{"formula": "amorphous SiO2 with 4.1 OH per nm²", "case": "reaction O-H* + RuCp2 → O-Ru(C5H5)* + CpH (RuCp2 = bis(cyclopentadienyl)ruthenium) at a full inhibitor layer of (dimethylamino)trimethylsilane (bound by SiMe3(NMe2) + H* → SiC3H9* + C2H7N; 2.8 per nm²), less one molecule per cell,, 1.45 nm² cell", "xc": "ωB97M-V//r2SCAN+rVV10", "remark": "not checked against measurements; one patch of a glass that a learned potential made; the slab has a lower form", "ΔETS (vs. separated reactants) [eV]": 1.71, "activation barrier from the adsorbed state [eV]": 2.48, "inhibitor-induced shift in transition-state energy (inhibited minus uninhibited surface, each at its best site) [eV]": 0.90, "reaction energy to the adsorbed products, relative to the separated reactants [eV]": 0.64, "energy of the separated products relative to the separated reactants [eV]": 2.02}
{"formula": "H elimination from cyclo[CH2CH2CH2CHCHCH]* on Ru(0001) to give chd* + H*", "case": "chd: 1,3-cyclohexadiene", "xc": "rev-vdW-DF2", "C–H distance in the transition state, breaking bond [Å]": 1.43, "ν‡ (magnitude of the imaginary frequency, fixed slab) [1/cm]": 697, "Bader charge on the adsorbate in the transition state (net) [e]": -0.28, "ΔE_ZPE‡ for the forward reaction [eV]": -0.13}
{"formula": "adsorbate-free W(110)", "case": "surface W atom (bonded to 10 W, and to N of the adsorbate; 0.1 Å above the adsorbate-free surface's top heavy atom; one of 2 alike) beside intact adsorbed NO, θ = 0.88 nm⁻²", "xc": "RPBE ΔSCF on r2SCAN+rVV10 geometries", "remark": "its lab check passed, but had no case like this; at best metastable, as a reacted form is lower", "binding energy of the W 4f7/2 photoemission line (zero at the Fermi level, calibrated using one measured line) [eV]": 31.24, "W 4f7/2 core-level shift with respect to the substrate line [eV]": -0.15}
{"formula": "adsorbate-free Cu(111)", "case": "band of the C-C stretch of CH bonded to two C (mixed with the bend of CH bonded to two C; the 3rd highest in wavenumber of 3 such; one mode per cell) at the reacting site after the step aniline → NHPh* + H* (aniline dissociates at a bond to H), 0.9 nm² surface cell", "xc": "rev-vdW-DF2", "remark": "such values missed their lab check in r2SCAN+rVV10; the product may have lower forms", "harmonic frequency ω [1/cm]": 1014}
{"formula": "bare Mo(110)", "case": "reaction C6H17N2Si* + H2O → SiMe2(NMe2)2 + OH* at a full inhibitor layer of bis(dimethylamino)dimethylsilane (bound by SiMe2(NMe2)2 → SiC6H17N2* + ½ H2; 2.0 per nm²), 1.54 nm² cell", "xc": "rev-vdW-DF2//r2SCAN+rVV10", "remark": "r2SCAN+rVV10 missed its lab check on layers' densities and losses; other bonds change too", "reaction energy to the adsorbed products, relative to the separated reactants [eV]": -0.79, "energy of the separated products relative to the separated reactants [eV]": 0.00, "energy required to desorb the gaseous product [eV]": 0.79}
{"formula": "two-atom system of uncharged Te and Tl in free space", "case": "lowest-lying state found, measured from the free-atom dissociation limit", "xc": "scalar-relativistic PBE0", "remark": "not checked against measurements; lacks spin-orbit coupling, which matters here", "potential energy of interaction with the atoms 1.2 Å apart [eV]": 149.1, "potential energy of interaction with the atoms 1.3 Å apart [eV]": 96.61, "potential energy of interaction with the atoms 1.4 Å apart [eV]": 62.99, "potential energy of interaction with the atoms 1.5 Å apart [eV]": 41.07, "potential energy of interaction with the atoms 1.6 Å apart [eV]": 26.55, "potential energy of interaction with the atoms 1.8 Å apart [eV]": 10.22}
{"formula": "diamond cubic Si", "case": "C in an interstitial position, ground-state configuration in each charge state", "xc": "HSE06 hybrid DFT", "ΔE_form at ε_vol = -1.5% (hydrostatic), q = +1, EF at VBM [meV]": 88, "ΔE_form at ε_vol = +1.5% (hydrostatic), q = +1, EF at VBM [meV]": -86, "strain-induced change in formation energy of the defect in charge state +1 with the Fermi level at the valence band maximum, most favourable orientation, (001) biaxial strain of -2% [meV]": -84, "strain-induced change in formation energy of the defect in charge state +1 with the Fermi level at the valence band maximum, most favourable orientation, (001) biaxial strain of +2% [meV]": -149, "formation energy at -1% strain under [110] uniaxial stress relative to the unstrained crystal, charge state +1, energetically most favourable orientation, Fermi level at the valence band maximum [meV]": -20, "formation energy at +1% strain under [110] uniaxial stress relative to the unstrained crystal, charge state +1, energetically most favourable orientation, Fermi level at the valence band maximum [meV]": -36}
{"formula": "amorphous phase of In-Ga-Zn-O with 2:2:1 cation stoichiometry", "case": "O atom (bonded to 1 In and 2 Ga; 2.66 Å from the defect) at interstitial H (charge +1; as a hydroxyl; nearest metals In at 2.3 Å, Ga at 2.6 Å, In at 2.6 Å, In at 2.7 Å and Ga at 2.9 Å)", "xc": "LAK on r2SCAN geometries", "remark": "such values missed their lab check; a learned potential made the glass", "¹⁷O quadrupole coupling constant (C_Q) [MHz]": 4.75}
{"formula": "4H-CSi", "case": "defect pair of a P dopant on a Si site and a F dopant on a C site, 4H polytype, charge +2, on the C site with 4 Si at 1.89 Å and the Si site with 4 C at 1.89 to 1.90 Å, atom: P with 3 C at 1.83 to 1.87 Å, part of the defect", "xc": "HSE06 ΔSCF on r2SCAN geometries", "remark": "such values missed their lab check, which had only other elements", "ΔEB(P 2p) relative to P_Si (q = +1) [eV]": -1.60}
{"formula": "bare a-InGaZnO4", "case": "C atom (bonded to 2 H, C and Zn, and to Zn of the surface) of intact adsorbed ZnEt2, θ = 0.86 nm⁻²", "xc": "r2SCAN ΔSCF on r2SCAN+rVV10 geometries", "remark": "not checked against measurements; one small patch, and a learned potential made the glass; at best metastable, as a reacted form is lower", "core-level C 1s binding-energy shift (relative to C bonded to 2 H, C and Zn in gaseous ZnEt2) [eV]": 0.83, "initial-state part of the C 1s shift (relative to C bonded to 2 H, C and Zn in gaseous ZnEt2) [eV]": 2.28, "final-state (screening) part of the C 1s shift (relative to C bonded to 2 H, C and Zn in gaseous ZnEt2) [eV]": -1.45}
{"formula": "Gd/Ta co-substituted Pca2₁ Hf0.5Zr0.5O2 (Gd on 12.5% of cation sites, Ta on 12.5% of cation sites)", "case": "cell and ions relaxed to zero stress, single Hf12Zr12Gd4Ta4O64 SQS cell, single-domain state, 1 along the long axis, 3 along P measured from the fluorite phase", "xc": "DFT (PBEsol)", "remark": "not checked against measurements", "piezoelectric coefficient e33 [C/m²]": -1.70, "piezoelectric coefficient e31 [C/m²]": -1.88, "piezoelectric coefficient e32 [C/m²]": -1.67, "piezoelectric coefficient e15 [C/m²]": -0.28, "piezoelectric coefficient e24 [C/m²]": 0.78}
{"formula": "t-O2Zr", "case": "Cu in an interstitial position", "xc": "r2SCAN with HSE06 band edges", "remark": "a lower state may be missing; such peaks were too low in GaN", "Eem (radiative e⁻ capture, initial charge +2) [eV]": 2.15}
{"formula": "two-atom system of uncharged P and Pd in free space", "case": "lowest-lying state found, measured from the free-atom dissociation limit", "xc": "scalar-relativistic ωB97M-V", "remark": "not checked against measurements", "potential energy of interaction with the atoms 0.6 Å apart [eV]": 728.5, "potential energy of interaction with the atoms 0.7 Å apart [eV]": 443.7, "potential energy of interaction with the atoms 0.8 Å apart [eV]": 276.1, "potential energy of interaction with the atoms 0.9 Å apart [eV]": 166.9, "potential energy of interaction with the atoms 1 Å apart [eV]": 100.2, "potential energy of interaction with the atoms 1.1 Å apart [eV]": 60.48}
{"formula": "gas-phase proton-transfer reaction MoF5 + HI → MoF4I + HF", "xc": "ωB97M-V//ωB97X-D3(BJ)", "remark": "this method missed its lab check on transition metals' reaction enthalpies", "reaction enthalpy ΔHr (298 K) [kJ mol⁻¹]": -0.2, "ΔG_rxn (100 °C, 1 bar) [kJ mol⁻¹]": 3.4, "ΔG_rxn (200 °C, 1 bar) [kJ mol⁻¹]": 4.1, "ΔG_rxn (300 °C, 1 bar) [kJ mol⁻¹]": 4.6, "ΔG_rxn (400 °C, 1 bar) [kJ mol⁻¹]": 5.1}
{"formula": "TiN(001)/HfO2(010)/TiN(001) heterostructure with HfO2 in the monoclinic phase", "case": "Hf atom (bonded to 3 O at 1.92 to 2.04 Å and 1 N at 1.95 Å; bonded to the added N; 3.0 Å into the monoclinic HfO2(010) from the electrode's outer plane) at N on O's site (2.1 Å into the monoclinic HfO2(010) from the electrode's outer plane) in a stack", "xc": "PBEsol ΔSCF on r2SCAN geometries", "remark": "atoms' shifts narrowly missed their lab check; one small model of the interface; the stack has a lower, rebuilt form; includes a wider rearrangement of the stack; atoms move off their sites; a final state screened by an electron from the metal, up to 1 eV under the poorly screened one; the oxide's binding energies are probably too high", "Hf 4f XPS binding energy difference (solid vs. Fermi level minus gas-phase HfF4 vs. vacuum level) [eV]": -8.91}
{"formula": "ordered Hf0.5Zr0.5O2", "sg": "Pc, monoclinic", "case": "Cu dopant on a Hf site, spin state with total moment 1 μB for defect charge -2 and 0 μB for defect charge -3", "xc": "DD-r2SCAN", "remark": "such barriers missed their lab check, and real ones can be far lower", "classical e⁻ capture barrier (CCD curve crossing, q_initial = -2) [eV]": 0.20, "Marcus barrier height for electron trapping at the defect with charge -2 [eV]": 0.07}
{"formula": "missing oxygen atom in amorphous In-Ga-Zn oxide with In, Ga and Zn in the atomic ratio 1:1:2", "case": "sample #6, 162 atoms", "xc": "HSE06 (relaxed in HSE06)", "remark": "a learned potential made the glass; not checked against measurements; the RPA puts such levels lower in energy", "energy separation EC − ET for the +2/0 transition between the lowest-energy sites of the two charge states [eV]": 0.01}
{"formula": "pseudomorphic Mo film on Zn(0001)", "case": "3 monolayers", "xc": "r2SCAN+rVV10", "work function [eV]": 5.57, "shortest distance between the first layer and substrate Zn atoms [Å]": 2.81, "net atomic charge from Bader analysis, per first-layer atom [e]": 0.05, "layer-resolved Hirshfeld spin moment per atom of the top layer, absolute value [Bohr magnetons]": 0.00, "d-band center (εd) of the topmost layer relative to EF [eV]": -0.09}
{"formula": "clean α-Al2O3(0001)", "case": "Hf atom (bonded to 4 I, and to 3 O of the surface) of intact adsorbed HfI4, θ = 0.73 nm⁻²", "xc": "PBEsol ΔSCF on r2SCAN+rVV10 geometries", "remark": "not checked against measurements; at best metastable, as a reacted form is lower; less sure for a transition metal in a compound", "Hf 4f7/2 chemical shift referenced to the hafnium atom bonded to 4 I in the free HfI4 molecule [eV]": -0.89}
{"formula": "formation of SiBr3* and an adsorbed bromine atom from SiBr4* on silicon-terminated C49-type TiSi2(021) (Miller indices for a < c < b)", "xc": "harmonic transition-state theory on RPBE//rev-vdW-DF2", "common logarithm of the rate constant of the back reaction in s⁻¹ per site, at 300 °C and unit coverages": 1.6, "log10 of the reaction probability per gas-surface collision at 300 °C": -10.4}
{"formula": "amorphous Si3N4 surface with 4.3 NH2 nm⁻² and 4.3 NH nm⁻²", "case": "reaction Mo(CO)6 → Mo(CO)5* + CO at a full inhibitor layer of benzotriazole (bound by benzotriazole + NH2* → C6H4N3* + NH3; 3.4 per nm²), surface cell area 1.16 nm²", "xc": "rev-vdW-DF2//r2SCAN+rVV10", "remark": "not checked against measurements; its edge-sharing tetrahedra may be unusually reactive; one patch of a glass that a learned potential made; the slab has a lower form", "reaction energy to the adsorbed products, relative to the separated reactants [eV]": 1.53, "energy of the separated products relative to the separated reactants [eV]": 1.63}
{"formula": "gas-phase reaction BMe2(NHiPr) → BMe2(NH2) + propene", "xc": "PBE0-D3(BJ)", "remark": "not checked against measurements", "single-step enthalpy barrier at 298 K [kJ mol⁻¹]": 341.1, "entropy change from reactants to transition state at 298 K and 1 bar, one step [J/(mol K)]": 13}
{"formula": "clean amorphous HfO2 surface", "case": "etch step *Hf + *OH + HF(g) → *Hf-F + H2O(g) (HF turning OH into H2O; once the site has reacted with 1 HF), 1.19 nm² supercell", "xc": "r2SCAN+rVV10", "remark": "not checked against measurements; one patch of a glass that a learned potential made", "adsorption energy before reaction (negative if bound) [eV]": -0.57, "net reaction energy including product desorption, relative to the separated reactants [eV]": -0.11, "reaction energy before product desorption, relative to the separated reactants [eV]": -0.63, "ΔE_des of the gaseous product [eV]": 0.52}
{"formula": "H_i near the interfaces of HfO2 with a SiO2 interlayer on Si(001)", "case": "SiO2 on the top face of Si(001), in the amorphous SiO2 1.6 Å from interface 1, 1-fold Si-coordinated at charge +1, 1-fold at charge -1", "xc": "HSE06 hybrid DFT", "remark": "one site in one model", "net spin polarization N↑ − N↓ in charge state -1 [Bohr magnetons]": 0.00, "shortest bond length of the H atom, to Si, charge state -1 [Å]": 1.464, "IAO atomic charge of H for the defect in charge state -1 [e]": -0.18}
{"formula": "In-Zn-O in the amorphous phase (In:Zn at. ratio 1:5)", "case": "Zn atom (bonded to 4 O; 3.88 Å from the defect) at an O vacancy (charge 0; the missing O was bonded to 4 Zn; nearest metals Zn at 1.4 Å, Zn at 1.7 Å, Zn at 2.1 Å, Zn at 2.5 Å and Zn at 3.6 Å)", "xc": "r2SCAN meta-GGA", "remark": "not checked against measurements; a learned potential made the glass; with the core hole its sign may differ", "initial-state contribution to the Zn 1s binding energy shift from the average over Zn atoms in the defect-free film [eV]": -0.21, "defect-induced initial-state shift in the Zn 1s binding energy of the same atom [eV]": 0.39}
{"formula": "[Y(NH3)(OH)(H2O)6]2+ (solvent: water)", "case": "spin singlet, dodecahedral coordination", "xc": "ωB97M-V/SMD//B3LYP-D4 with no outer waters", "orbital energy of the HOMO [eV]": -10.388, "E_LUMO (possibly a diffuse state) [eV]": 0.329, "Gibbs energy of solvation in a continuum solvent [kJ mol⁻¹]": -902.8, "μ about the COM [D]": 6.24}
{"formula": "Li/Zr co-doped rocksalt GaN with 2.08% Li and 4.17% Zr on the cation sites", "case": "fully relaxed, single Ga45Zr2LiN48 SQS", "xc": "r2SCAN+rVV10", "remark": "not checked against measurements", "lattice parameter a [Å]": 4.234}
{"formula": "reaction Ti(CH3CH(CH3)O)3(NH)* → Ti(CH3CH(CH3)O)3N* + H* on N/Ti-terminated TiN(100)", "xc": "r2SCAN+rVV10//rev-vdW-DF2", "remark": "this method puts whole depositions too far uphill", "reaction energy at infinite separation of the adsorbed species [eV]": 0.84}
{"formula": "amorphous phase of In-Ga-Zn-O with 2:1:1 cation stoichiometry", "case": "O atom (bonded to 2 Ga and 1 Zn; to 1 In, 1 Ga and 1 Zn without the defect; 2.27 Å from the defect) at an O vacancy holding two H (charge +2; as one H on metal and a hydroxyl; the missing O was bonded to 1 In, 1 Ga and 2 Zn; nearest metals In at 1.8 Å, Zn at 2.0 Å, Zn at 2.2 Å, Ga at 2.4 Å and Zn at 3.6 Å)", "xc": "LAK on r2SCAN geometries", "remark": "such values missed their lab check; a learned potential made the glass", "¹⁷O quadrupole coupling constant (C_Q) [MHz]": 3.66}
{"formula": "the gas-phase reaction SiH2Et2 → SiH2Et + Et", "xc": "PBE0-D3(BJ)", "reactant Si-C distance to the leaving group [Å]": 1.879, "total Mayer-Wiberg bond order to the leaving ligand": 0.91, "relaxed force constant of the cleaved bond, before cleavage [N/m]": 277, "atoms-in-molecules (AIM) charge on the leaving ligand in the reactant [e]": -0.69, "vertical bond dissociation energy, electronic energy only [kJ mol⁻¹]": 396}
{"formula": "interstitial O2 in a-InGaZnO with In:Ga:Zn = 3:2:1", "case": "mean over near-void sites", "xc": "r2SCAN meta-GGA", "remark": "a learned potential made the glass; not checked against measurements, and a related check on crystals missed", "effective Hubbard correlation energy U of the defect [eV]": 0.20}
{"formula": "wurtzite GaN with Mg on 12.5% of the cation sites and compensating vacancies on 4.17% of the N sites", "case": "stress-free, one quasi-random Ga42Mg6N46 cell", "xc": "r2SCAN+rVV10", "average AIM (Bader) charge of Ga [e]": 1.65, "average AIM (Bader) charge of Mg [e]": 1.66, "average AIM (Bader) charge of N [e]": -1.72}